Relaxed structures from a DFT study of these cases:
- an O vacancy with added F near the interface of SiO2 on the polar faces of GaN
- an O vacancy near the interface of SiO2 on the polar faces of GaN

They can include metastable forms and reference structures, such as a clean host or a free molecule. Learned potentials proposed many of the starting structures, and made any amorphous part.

A periodic cell (FGa79H6N75O72Si33, charge +1), relaxed in HSE06:
266
Lattice="11.4786 0 0 -0.4415 11.4701 0 0.483 -0.349 25.1699" pbc="T T T"
N 2.332 8.849 0.427
N 8.504 7.098 0.479
N 5.547 8.048 0.641
N 4.591 11.129 0.605
N 9.426 4.155 0.741
N 6.285 4.87 0.724
N 3.269 5.764 0.677
N 0.163 6.463 0.725
N 1.896 0.465 0.829
N 10.726 9.543 0.814
N 10.321 1.169 0.88
N 7.214 1.918 0.903
N 1.041 3.467 0.85
N 7.747 10.339 0.873
N 4.125 2.719 0.954
Ga 4.115 9.336 1.168
Ga 5.051 6.245 1.314
Ga 1.911 7.083 1.278
Ga 10.296 7.71 1.251
Ga 1.054 10.085 1.304
Ga 6.761 0.103 1.398
Ga 3.713 0.881 1.37
Ga 2.794 4.007 1.432
Ga 11.175 4.735 1.406
Ga 8.052 5.388 1.361
Ga 7.314 8.513 1.373
Ga 0.573 1.699 1.487
Ga 8.996 2.395 1.468
Ga 5.89 3.17 1.526
Ga 9.486 10.875 1.498
N 1.924 7.043 3.242
N 10.274 7.76 3.234
N 4.125 9.304 3.182
N 6.771 0.112 3.345
N 3.692 0.886 3.331
N 11.169 4.718 3.337
N 8.081 5.476 3.29
N 5.018 6.261 3.261
N 7.24 8.518 3.296
N 1.044 10.064 3.264
N 0.598 1.675 3.404
N 8.972 2.424 3.398
N 5.887 3.189 3.427
N 2.792 3.983 3.355
N 9.445 10.838 3.412
Ga 3.249 5.774 3.938
Ga 0.149 6.519 3.917
Ga 5.442 8.046 3.914
Ga 2.38 8.817 3.919
Ga 10.769 9.531 3.947
Ga 1.923 0.37 3.965
Ga 10.314 1.158 4.038
Ga 7.205 1.893 4.019
Ga 4.1 2.676 4.004
Ga 1.028 3.465 4.002
Ga 9.404 4.219 3.993
Ga 6.32 4.994 3.989
Ga 8.546 7.247 3.969
Ga 7.664 10.313 3.98
Ga 4.559 11.066 3.954
N 1.908 0.375 5.909
N 7.189 1.911 5.944
N 4.093 2.688 5.943
N 1.017 3.455 5.924
N 9.39 4.235 5.925
N 6.318 4.998 5.923
N 3.252 5.76 5.878
N 0.147 6.516 5.876
N 8.528 7.265 5.911
N 5.446 8.043 5.88
N 2.371 8.823 5.876
N 10.766 9.546 5.893
N 7.654 10.317 5.923
N 4.561 11.081 5.91
N 10.305 1.155 5.972
Ga 8.955 2.441 6.548
Ga 11.169 4.725 6.54
Ga 1.928 7.034 6.501
Ga 10.293 7.784 6.548
Ga 6.77 0.121 6.568
Ga 3.666 0.885 6.55
Ga 0.614 1.666 6.573
Ga 5.872 3.211 6.56
Ga 2.769 3.992 6.555
Ga 8.068 5.499 6.603
Ga 5.001 6.27 6.575
Ga 7.206 8.54 6.572
Ga 4.131 9.303 6.568
Ga 1.034 10.073 6.572
Ga 9.435 10.809 6.551
N 1.94 7.039 8.425
N 6.776 0.131 8.516
N 3.654 0.895 8.495
N 0.62 1.663 8.521
N 8.934 2.447 8.467
N 5.855 3.225 8.498
N 2.73 4.006 8.489
N 11.154 4.709 8.475
N 5.002 6.268 8.529
N 10.277 7.791 8.492
N 7.21 8.55 8.528
N 4.141 9.308 8.536
N 1.029 10.085 8.542
N 9.448 10.803 8.492
N 8.043 5.501 8.557
Ga 10.281 1.165 9.017
Ga 0.173 6.514 9.007
Ga 7.173 1.942 9.129
Ga 4.06 2.722 9.057
Ga 9.384 4.215 9.135
Ga 2.347 8.789 9.137
Ga 4.556 11.126 9.118
Ga 1.92 0.389 9.225
Ga 0.988 3.455 9.19
Ga 6.273 4.98 9.245
Ga 3.227 5.768 9.175
Ga 8.523 7.278 9.2
Ga 5.473 8.021 9.205
Ga 10.761 9.537 9.21
Ga 7.686 10.335 9.165
N 10.241 1.182 10.889
N 3.992 2.756 10.936
N 0.228 6.518 10.87
N 7.128 1.956 11.071
N 9.361 4.206 11.071
N 3.233 5.765 11.094
N 2.383 8.799 11.081
N 7.749 10.368 11.108
N 4.539 11.15 11.094
N 0.901 3.429 11.207
N 8.515 7.271 11.171
N 5.491 8.052 11.216
N 10.796 9.485 11.239
N 1.935 0.405 11.276
N 6.217 4.957 11.255
Ga 4.136 9.341 11.466
Ga 11.107 4.845 11.613
Ga 6.805 0.159 11.688
Ga 3.753 1.047 11.727
Ga 0.44 1.571 11.698
Ga 8.926 2.413 11.657
Ga 5.721 3.118 11.719
Ga 10.353 7.594 11.671
Ga 9.545 10.907 11.676
Ga 2.723 3.998 11.781
Ga 8.022 5.452 11.771
Ga 1.902 7 11.779
Ga 7.276 8.621 11.88
Ga 1.1 10.031 11.908
Ga 4.912 6.273 11.963
O 10.617 6.056 13.06
O 10.949 0.331 13.18
O 4.873 2.065 13.198
H 2.741 3.936 13.31
H 1.684 6.939 13.292
O 6.631 -0.162 13.424
O 8.936 1.993 13.417
O 8.173 5.332 13.561
O 7.397 8.952 13.669
O 1.46 9.759 13.651
O 4.751 6.439 13.781
Si 9.812 0.932 14.245
Si 9.591 5.594 14.251
Si 7.059 10.368 14.388
O 8.48 11.132 14.735
Si 4.934 2.436 14.804
O 6.025 3.652 14.89
O 10.122 4.259 14.962
O 3.087 8.075 14.984
Si 2.348 9.508 14.954
O 3.53 10.631 14.951
Si 3.891 6.682 15.127
O 3.482 2.909 15.329
O 2.798 5.476 15.3
O 9.599 6.828 15.3
O 10.56 1.686 15.461
O 5.407 1.202 15.718
O 0.955 3.5 15.675
O 6.085 10.25 15.691
Si 10.868 3.209 15.93
Si 2.464 4.022 15.918
Si 4.721 11.086 15.955
O 7.341 5.843 16.052
Si 6.743 4.32 16.182
O 1.467 9.657 16.289
O 4.754 6.772 16.54
Si 8.488 6.946 16.454
O 7.871 3.304 16.717
O 8.143 8.519 16.677
O 10.42 9.908 16.847
O 5.594 4.441 17.322
O 10.322 3.354 17.467
O 2.584 4.132 17.503
Si 0.417 9.633 17.482
Si 8.955 9.665 17.496
O 4.219 10.83 17.471
O 8.026 10.973 17.696
Si 5.229 5.932 17.863
O 9.072 6.484 17.892
Si 8.796 3.211 18.049
O 0.455 8.188 18.237
O 0.804 10.817 18.537
O 6.556 6.42 18.713
O 8.548 1.828 18.829
Si 2.684 4.892 18.901
O 4.011 5.827 18.917
Si 4.824 -0.133 18.993
Si 7.946 0.343 18.992
O 9.331 9.231 19.023
O 8.338 4.364 19.106
Si 8.092 5.968 19.073
O 6.357 0.337 19.159
O 3.915 1.191 19.242
O 1.393 5.831 19.178
Si 0.925 7.338 19.531
O 2.812 3.684 19.95
O 3.967 10.102 19.985
Si 1.115 -0.116 20.061
O 2.207 8.09 20.157
O 1.578 1.42 20.281
Si 3.053 2.126 20.251
O 8.077 11.109 20.345
Si 9.357 10.136 20.369
O 8.556 6.609 20.485
O 10.627 11.12 20.529
O 11.172 7.222 20.609
Si 2.802 9.403 20.879
O 1.616 10.488 21.038
Si 9.717 7.414 21.274
O 9.354 8.978 21.493
O 3.912 2.224 21.624
O 5.364 0.114 22.339
O 3.178 8.93 22.386
Si 4.785 1.537 22.765
O 9.686 6.829 22.819
O 4.965 4.752 23.393
O 5.969 2.383 23.524
O 1.132 7.627 23.519
O 5.428 8.919 23.459
O 9.737 2.253 23.644
O 11.076 4.617 23.551
O 2.292 4.875 23.608
O 6.995 6.481 23.585
O 1.064 1.126 23.719
O 8.502 4.644 23.749
F 3.834 6.949 23.723
Si 2.314 8.68 23.746
O 9.814 10.586 23.806
Ga 5.509 10.712 23.781
O 7.706 -0.265 23.861
O 3.66 1.076 23.912
Ga 0.812 5.891 23.945
Si 8.615 6.378 23.916
O 7.949 8.603 23.91
O 1.674 10.182 23.879
Ga 6.518 4.095 23.995
Ga 10.8 0.835 24.083
Si 9.896 3.753 24.134
Si 3.707 5.383 24.074
Si 6.44 7.929 24.107
Si 2.3 0.27 24.241
Si 8.361 10.143 24.28
H 1.535 3.093 24.998
H 11.155 9.301 24.969
H 7.678 1.529 25.051
H 4.677 2.358 25.111

A periodic cell (FGa79H6N75O72Si33, net moment 1 μB), relaxed in HSE06:
266
Lattice="11.4786 0 0 -0.4415 11.4701 0 0.483 -0.349 25.1699" pbc="T T T"
N 2.33 8.846 0.391
N 8.521 7.162 0.535
N 4.584 11.135 0.614
N 6.315 4.893 0.724
N 3.254 5.784 0.71
N 5.551 8.05 0.654
N 1.875 0.467 0.845
N 9.474 4.167 0.807
N 0.16 6.492 0.76
N 10.725 9.564 0.842
N 10.309 1.18 0.912
N 7.224 1.927 0.911
N 1.057 3.479 0.869
N 7.731 10.361 0.879
N 4.139 2.72 0.952
Ga 4.126 9.332 1.145
Ga 8.05 5.401 1.333
Ga 5.087 6.223 1.298
Ga 1.915 7.089 1.281
Ga 10.287 7.731 1.286
Ga 1.052 10.089 1.315
Ga 6.753 0.126 1.4
Ga 3.711 0.897 1.356
Ga 2.82 4.01 1.43
Ga 11.2 4.755 1.434
Ga 7.307 8.527 1.374
Ga 0.562 1.716 1.502
Ga 8.994 2.421 1.486
Ga 5.908 3.221 1.482
Ga 9.469 10.888 1.506
N 4.124 9.313 3.181
N 3.691 0.895 3.33
N 8.098 5.492 3.304
N 5.02 6.272 3.273
N 1.929 7.057 3.256
N 10.282 7.777 3.269
N 7.24 8.535 3.311
N 1.05 10.071 3.275
N 6.771 0.124 3.354
N 0.599 1.687 3.422
N 8.975 2.436 3.423
N 5.891 3.196 3.418
N 2.8 3.99 3.363
N 11.188 4.733 3.371
N 9.445 10.848 3.428
Ga 3.259 5.784 3.933
Ga 0.158 6.535 3.93
Ga 5.443 8.052 3.906
Ga 2.388 8.825 3.922
Ga 4.559 11.074 3.943
Ga 1.928 0.382 3.962
Ga 10.313 1.169 4.043
Ga 7.201 1.909 4.013
Ga 4.115 2.686 3.991
Ga 1.041 3.476 4.01
Ga 9.41 4.238 3.994
Ga 6.331 5.002 3.967
Ga 8.544 7.256 3.971
Ga 10.77 9.543 3.955
Ga 7.661 10.323 3.982
N 1.914 0.382 5.915
N 7.193 1.919 5.95
N 4.1 2.695 5.945
N 1.026 3.461 5.938
N 9.398 4.243 5.937
N 6.325 5.005 5.921
N 3.256 5.767 5.885
N 0.154 6.526 5.896
N 8.533 7.276 5.925
N 5.45 8.052 5.886
N 2.377 8.831 5.887
N 10.772 9.557 5.907
N 7.658 10.326 5.934
N 4.564 11.088 5.912
N 10.31 1.163 5.984
Ga 3.673 0.894 6.544
Ga 8.959 2.45 6.545
Ga 11.176 4.732 6.541
Ga 1.936 7.04 6.504
Ga 6.773 0.13 6.562
Ga 0.62 1.673 6.572
Ga 5.878 3.221 6.552
Ga 2.779 3.999 6.552
Ga 8.072 5.505 6.597
Ga 5.009 6.275 6.565
Ga 10.297 7.792 6.55
Ga 7.209 8.548 6.569
Ga 4.137 9.311 6.565
Ga 1.041 10.081 6.571
Ga 9.438 10.818 6.551
N 1.948 7.043 8.433
N 6.781 0.137 8.519
N 3.661 0.9 8.497
N 0.627 1.667 8.528
N 8.94 2.451 8.471
N 5.862 3.23 8.5
N 2.739 4.011 8.494
N 11.161 4.714 8.484
N 5.009 6.271 8.53
N 10.284 7.795 8.5
N 7.216 8.555 8.534
N 4.147 9.312 8.541
N 1.036 10.089 8.548
N 9.454 10.808 8.498
N 8.049 5.505 8.561
Ga 10.287 1.171 9.014
Ga 0.18 6.518 9.008
Ga 7.179 1.947 9.124
Ga 4.068 2.726 9.053
Ga 9.39 4.219 9.133
Ga 2.354 8.793 9.135
Ga 4.563 11.131 9.113
Ga 1.928 0.392 9.221
Ga 0.997 3.46 9.186
Ga 6.279 4.984 9.241
Ga 3.236 5.772 9.174
Ga 8.529 7.281 9.196
Ga 5.48 8.023 9.2
Ga 10.767 9.542 9.206
Ga 7.691 10.34 9.16
N 10.249 1.185 10.891
N 4 2.756 10.937
N 0.234 6.52 10.876
N 7.136 1.957 11.072
N 9.368 4.207 11.074
N 3.243 5.766 11.097
N 2.389 8.8 11.083
N 7.755 10.37 11.106
N 4.546 11.151 11.093
N 0.91 3.433 11.21
N 8.522 7.27 11.172
N 5.497 8.051 11.219
N 10.802 9.486 11.24
N 1.943 0.404 11.282
N 6.225 4.957 11.257
Ga 4.144 9.342 11.457
Ga 11.113 4.846 11.613
Ga 6.811 0.16 11.682
Ga 3.761 1.046 11.725
Ga 0.451 1.576 11.688
Ga 8.933 2.413 11.656
Ga 5.729 3.118 11.715
Ga 10.358 7.598 11.667
Ga 9.552 10.908 11.672
Ga 2.732 3.999 11.779
Ga 8.029 5.452 11.77
Ga 1.91 7 11.779
Ga 7.283 8.621 11.871
Ga 1.106 10.029 11.906
Ga 4.922 6.273 11.966
O 10.623 6.05 13.069
O 10.95 0.319 13.182
O 4.879 2.053 13.2
H 2.753 3.929 13.308
H 1.698 6.932 13.292
O 6.64 -0.165 13.419
O 8.942 1.987 13.417
O 8.177 5.325 13.563
O 1.459 9.729 13.648
O 7.413 8.948 13.661
O 4.771 6.427 13.791
Si 9.816 0.923 14.243
Si 9.594 5.584 14.255
Si 7.067 10.36 14.379
O 8.481 11.128 14.74
Si 4.934 2.412 14.807
O 6.023 3.629 14.904
Si 2.348 9.481 14.95
O 3.526 10.61 14.942
O 10.122 4.247 14.967
O 3.102 8.055 14.993
Si 3.905 6.662 15.134
O 3.48 2.886 15.327
O 2.807 5.457 15.285
O 9.598 6.808 15.315
O 10.565 1.674 15.461
O 5.398 1.174 15.723
O 0.955 3.489 15.672
O 6.087 10.226 15.675
Si 10.869 3.196 15.932
Si 2.467 4.008 15.909
Si 4.721 11.052 15.948
O 7.338 5.823 16.06
Si 6.745 4.299 16.193
O 1.46 9.622 16.279
Si 8.484 6.923 16.468
O 4.754 6.737 16.558
O 7.881 3.289 16.718
O 8.129 8.494 16.681
O 10.414 9.865 16.837
O 5.604 4.414 17.341
O 10.326 3.333 17.471
O 2.593 4.128 17.489
Si 0.409 9.574 17.473
Si 8.948 9.641 17.494
O 4.233 10.755 17.459
O 8.02 10.952 17.686
Si 5.235 5.902 17.887
O 9.068 6.466 17.906
Si 8.799 3.193 18.054
O 0.449 8.119 18.204
O 0.801 10.741 18.539
O 6.563 6.391 18.738
O 8.531 1.806 18.818
Si 2.685 4.854 18.906
O 4.016 5.787 18.938
Si 4.816 -0.203 18.984
Si 7.934 0.319 18.984
O 9.323 9.212 19.017
O 8.348 4.344 19.113
Si 8.106 5.95 19.104
O 6.344 0.294 19.154
O 3.885 1.114 19.178
O 1.39 5.786 19.186
Si 0.929 7.301 19.521
O 2.809 3.617 19.916
O 3.971 10.031 19.978
Si 1.119 -0.184 20.061
O 2.222 8.057 20.108
O 1.564 1.359 20.242
Si 3.04 2.053 20.203
O 8.074 11.097 20.335
Si 9.347 10.116 20.366
O 8.59 6.583 20.51
O 10.629 11.079 20.525
O 11.185 7.229 20.605
Si 2.813 9.336 20.898
O 1.629 10.428 21.038
Si 9.742 7.412 21.305
O 9.332 8.969 21.488
O 3.903 2.114 21.558
O 5.043 -0.135 22.369
O 3.123 8.764 22.398
Si 4.667 1.375 22.745
O 9.774 6.895 22.859
O 5.971 2 23.453
O 2.356 5.315 23.462
O 5.447 8.93 23.462
Ga 6.485 3.817 23.599
O 4.689 4.17 23.647
O 7.049 6.47 23.572
O 0.97 7.757 23.601
O 0.99 1.139 23.743
O 9.717 2.299 23.699
O 11.344 4.45 23.653
F 4.476 6.734 23.72
O 7.694 -0.287 23.814
O 8.79 4.804 23.842
Si 2.23 8.722 23.758
O 1.687 10.242 23.834
O 9.792 10.591 23.823
Ga 5.498 10.713 23.789
O 3.542 1.167 23.932
O 7.942 8.58 23.937
Ga 0.769 5.983 23.969
Si 8.663 6.44 23.951
Ga 10.732 0.852 24.114
Si 3.773 5.34 24.112
Si 6.404 7.873 24.095
Si 10.007 3.791 24.192
Si 2.236 0.309 24.265
Si 8.336 10.127 24.28
H 1.502 3.1 25.017
H 11.146 9.294 24.994
H 7.7 1.555 25.057
H 4.663 2.399 25.104

A periodic cell (FGa79H6N75O72Si33, charge -1), relaxed in HSE06:
266
Lattice="11.4786 0 0 -0.4415 11.4701 0 0.483 -0.349 25.1699" pbc="T T T"
N 2.286 8.869 0.395
N 8.458 7.255 0.508
N 4.584 11.157 0.645
N 9.398 4.225 0.709
N 3.259 5.834 0.689
N 0.131 6.525 0.74
N 1.032 3.518 0.848
N 6.265 4.898 0.75
N 10.719 9.614 0.842
N 1.902 0.501 0.854
N 10.324 1.229 0.919
N 7.207 1.944 0.906
N 7.729 10.387 0.856
N 4.126 2.76 0.981
N 5.458 8.026 1.072
Ga 4.137 9.318 1.112
Ga 8.017 5.481 1.261
Ga 1.899 7.103 1.272
Ga 10.251 7.779 1.254
Ga 1.047 10.123 1.329
Ga 6.755 0.132 1.404
Ga 3.73 0.919 1.387
Ga 8.981 2.472 1.439
Ga 2.8 4.076 1.393
Ga 11.136 4.782 1.365
Ga 5.04 6.261 1.386
Ga 7.188 8.579 1.375
Ga 0.577 1.75 1.504
Ga 5.897 3.219 1.533
Ga 9.453 10.929 1.502
N 4.064 9.377 3.248
N 2.77 4.017 3.347
N 11.154 4.755 3.325
N 8.069 5.527 3.263
N 1.907 7.08 3.259
N 10.264 7.805 3.251
N 1.023 10.103 3.285
N 6.759 0.146 3.365
N 3.68 0.932 3.356
N 0.591 1.713 3.424
N 8.958 2.469 3.394
N 5.881 3.212 3.449
N 4.988 6.234 3.366
N 7.251 8.583 3.351
N 9.428 10.886 3.428
Ga 5.415 8.081 3.805
Ga 0.133 6.556 3.899
Ga 2.362 8.852 3.935
Ga 10.745 9.57 3.943
Ga 1.917 0.407 3.966
Ga 10.297 1.205 4.023
Ga 7.196 1.922 4.012
Ga 4.087 2.723 3.993
Ga 1.014 3.51 3.986
Ga 9.381 4.273 3.959
Ga 6.326 5.019 3.992
Ga 3.224 5.799 3.954
Ga 8.522 7.288 3.954
Ga 7.65 10.348 3.994
Ga 4.542 11.098 3.963
N 1.897 0.402 5.924
N 1.005 3.484 5.926
N 9.379 4.262 5.918
N 6.318 5.016 5.945
N 3.224 5.782 5.908
N 0.131 6.542 5.881
N 8.518 7.288 5.923
N 5.43 8.07 5.87
N 2.346 8.847 5.908
N 10.751 9.577 5.904
N 4.551 11.116 5.94
N 10.293 1.186 5.976
N 7.181 1.936 5.954
N 4.081 2.719 5.953
N 7.645 10.351 5.951
Ga 3.657 0.915 6.546
Ga 8.945 2.472 6.534
Ga 11.154 4.752 6.522
Ga 4.992 6.302 6.542
Ga 1.908 7.058 6.504
Ga 10.277 7.809 6.537
Ga 7.181 8.561 6.544
Ga 4.124 9.321 6.546
Ga 9.422 10.84 6.546
Ga 6.759 0.149 6.568
Ga 0.601 1.695 6.559
Ga 5.863 3.235 6.552
Ga 2.756 4.017 6.553
Ga 8.062 5.524 6.594
Ga 1.019 10.099 6.569
N 1.927 7.054 8.438
N 6.768 0.149 8.53
N 3.644 0.913 8.505
N 0.61 1.68 8.524
N 8.925 2.463 8.467
N 5.847 3.236 8.506
N 2.722 4.02 8.498
N 11.144 4.726 8.473
N 4.992 6.281 8.525
N 10.268 7.809 8.497
N 7.201 8.565 8.529
N 4.13 9.322 8.545
N 9.44 10.822 8.501
N 8.038 5.515 8.564
N 1.018 10.104 8.552
Ga 10.272 1.183 9.009
Ga 0.161 6.529 8.999
Ga 7.167 1.956 9.124
Ga 4.053 2.737 9.054
Ga 9.377 4.228 9.125
Ga 2.337 8.806 9.129
Ga 4.548 11.139 9.106
Ga 1.911 0.404 9.215
Ga 0.981 3.473 9.173
Ga 6.264 4.995 9.226
Ga 3.221 5.784 9.163
Ga 8.513 7.294 9.186
Ga 5.464 8.032 9.186
Ga 10.752 9.554 9.2
Ga 7.676 10.347 9.154
N 10.238 1.19 10.891
N 3.988 2.762 10.941
N 0.217 6.523 10.87
N 7.125 1.958 11.078
N 9.357 4.206 11.066
N 3.228 5.772 11.091
N 2.372 8.806 11.084
N 7.742 10.372 11.108
N 4.533 11.154 11.093
N 0.9 3.439 11.201
N 6.214 4.959 11.248
N 8.509 7.273 11.172
N 5.483 8.052 11.219
N 10.791 9.49 11.24
N 1.93 0.407 11.287
Ga 4.13 9.344 11.443
Ga 11.102 4.846 11.602
Ga 6.796 0.159 11.685
Ga 3.749 1.049 11.724
Ga 0.444 1.585 11.668
Ga 8.922 2.416 11.658
Ga 5.719 3.121 11.707
Ga 10.345 7.605 11.651
Ga 9.538 10.909 11.667
Ga 2.719 4.006 11.774
Ga 8.018 5.451 11.757
Ga 1.895 7.004 11.769
Ga 7.268 8.623 11.868
Ga 1.093 10.032 11.916
Ga 4.911 6.27 11.953
O 10.625 6.022 13.067
O 10.928 0.296 13.182
O 4.861 2.024 13.197
H 2.732 3.939 13.304
H 1.677 6.925 13.283
O 6.625 -0.171 13.425
O 8.931 1.977 13.418
O 8.175 5.292 13.547
O 7.391 8.941 13.663
O 1.45 9.728 13.664
O 4.769 6.357 13.785
Si 9.802 0.907 14.24
Si 9.59 5.557 14.241
Si 7.049 10.352 14.384
O 8.463 11.119 14.748
Si 4.923 2.378 14.803
O 6.027 3.583 14.89
O 3.126 8.028 14.937
O 10.106 4.228 14.98
Si 2.346 9.441 14.954
O 3.506 10.585 14.989
Si 3.906 6.627 15.122
O 3.468 2.865 15.31
O 2.795 5.437 15.315
O 9.589 6.793 15.288
O 10.56 1.653 15.457
O 5.371 1.149 15.742
O 0.943 3.473 15.678
O 6.078 10.213 15.687
Si 10.857 3.173 15.936
Si 2.46 3.976 15.917
O 7.34 5.784 16.032
Si 4.708 11.027 15.984
Si 6.746 4.261 16.176
O 1.478 9.498 16.302
Si 8.482 6.888 16.448
O 4.756 6.72 16.542
O 7.872 3.246 16.715
O 8.144 8.462 16.678
O 10.454 9.809 16.861
O 5.594 4.384 17.31
O 10.315 3.295 17.476
O 2.598 4.048 17.5
Si 0.445 9.516 17.513
Si 8.978 9.594 17.5
O 4.242 10.716 17.5
O 8.067 10.916 17.692
Si 5.233 5.872 17.865
O 9.075 6.405 17.871
Si 8.786 3.15 18.057
O 0.466 8.086 18.298
O 0.874 10.715 18.531
O 6.567 6.364 18.689
O 8.524 1.764 18.825
Si 2.705 4.784 18.913
O 4.016 5.742 18.912
Si 7.977 0.258 19.006
O 9.341 9.153 19.017
Si 4.413 11.195 19.037
O 8.329 4.307 19.103
Si 8.101 5.916 19.075
O 6.392 0.184 19.185
O 3.965 1.063 19.25
O 1.4 5.703 19.186
Si 0.941 7.205 19.581
O 2.857 3.557 19.931
O 3.989 9.96 20.029
Si 1.181 -0.236 20.069
O 2.254 7.929 20.175
O 1.67 1.284 20.327
Si 3.135 2.012 20.279
O 8.135 11.039 20.347
Si 9.413 10.06 20.364
O 8.582 6.575 20.455
O 10.673 11.059 20.475
O 11.202 7.067 20.662
Si 2.829 9.234 20.929
O 1.625 10.303 21.035
Si 9.739 7.317 21.319
O 9.473 8.909 21.471
O 4.031 2.139 21.606
F 5.441 7.248 21.753
O 5.274 -0.019 22.431
O 3.143 8.724 22.455
Si 4.86 1.482 22.817
O 9.59 6.761 22.846
Si 5.464 7.307 23.351
O 6.083 2.275 23.514
O 4.896 4.491 23.518
O 2.451 5.524 23.478
O 9.84 2.281 23.61
O 8.391 4.425 23.646
O 11.122 4.643 23.577
O 0.897 7.83 23.602
O 6.93 6.541 23.663
O 7.709 -0.307 23.791
O 1.115 1.221 23.758
Si 2.193 8.747 23.798
O 8.209 8.664 23.788
O 5.379 8.822 23.824
O 1.765 10.307 23.808
Ga 5.54 10.609 23.849
O 9.86 10.683 23.83
Ga 0.765 6.019 23.947
O 3.685 1.187 23.96
Ga 6.608 4.056 23.963
Si 8.442 7.087 23.959
Ga 10.851 0.908 24.121
Si 9.83 3.816 24.055
Si 3.934 5.645 24.058
Si 2.344 0.363 24.275
Si 8.406 10.17 24.259
H 1.494 3.09 24.999
H 11.139 9.358 24.995
H 7.642 1.568 25.053
H 4.679 2.415 25.137
